| Formula | Symmetry | System | Functional | Average volume per atom [Å3/atom] |
|---|---|---|---|---|
| LiB8N8 | No. 156 | - | r2SCAN+D4 | 8.6 |
| Hf2Si2Te3S4 | P-1 | - | r2SCAN+rVV10 | 28.1 |
| Ti36N43H | No. 146 | nonmagnetic calculation | DFT (r2SCAN) | 10.0 |
| HfZrNi6 | No. 194 | - | DFT (r2SCAN) | 12.7 |